Calculated properties

Formula & Symmetry & Method & Result & experiment \\
\hline
plutonium diboride (PuB2) & P6/mmm, #191 & r²SCAN & ρ_calc 12.48 g/cm^3; energy relative to competing phases 26 meV per atom; E_coh 5.69 eV atom⁻¹; DOS at E_F 0.77 per eV per atom & density = 12.81 g/cm³ (hexagonal, theoretical density) \\
ScAuSi (scandium gold silicide) & F-43m, #216 & r²SCAN & ρ_calc 7.68 g/cm^3; energy relative to competing phases 67 meV per atom; E_coh 4.78 eV atom⁻¹ & - \\
NdOs2 intermetallic & P63/mmc, #194 & r²SCAN & ρ_calc 15.51 g/cm^3; energy relative to competing phases -21 meV per atom; DOS at E_F 0.98 per eV per atom & - \\
2H-moly disulfide & - & r2SCAN+rVV10 & ρ_calc 4.86 g/cm^3; energy relative to competing phases 5 meV per atom; E_coh 5.04 eV atom⁻¹ & density = 5.05 g/cm³ (molybdenite, calculated from X-ray cell), cohesive energy = 5.13 eV per atom (heats of formation) \\
Be2PH & Cmcm, #63 & r2SCAN+rVV10 & ρ_calc 1.75 g/cm^3; E_coh 3.62 eV atom⁻¹ & - \\
Tl2Sb3AsO12 & P312, #149 & r2SCAN+rVV10 & ρ_calc 7.13 g/cm^3; energy relative to competing phases 58 meV per atom; E_coh 4.14 eV atom⁻¹; DOS at E_F 0.26 per eV per atom & - \\
ZnIn8Pb2 intermetallic & P4/mmm, #123 & r²SCAN & ρ_calc 7.88 g/cm^3; energy relative to competing phases 34 meV per atom; E_coh 2.36 eV atom⁻¹; DOS at E_F 0.42 per eV per atom & - \\
Tl3KTe2SeS & P21, #4 & r2SCAN+rVV10 & ρ_calc 6.96 g/cm^3; energy relative to competing phases 40 meV per atom & - \\